Calculated properties

DFT (LDA) gives the (001) facet of ordered PbSe₀.₅Te₀.₅ in P4/nmm, No. 129 (12.6 Å slab) an ionisation energy of 4.63 eV.